{"formula": "Al2O3", "sg": "Pbcn", "case": "point defect Ti(Al)", "xc": "the study of a defect (r²SCAN, against HSE06's band edges)", "defect formation energy at mid-gap under the most favorable growth conditions [eV]": 0.83}